DFT results

AgPtPd3 [C2/m] by DFT-r2SCAN → Pd spin moment magnitude (with SOC) 0.22 Bohr magnetons, Pt spin moment magnitude (with SOC) 0.27 Bohr magnetons, net spin moment μS from a spin-orbit calculation 0.89 μB per formula unit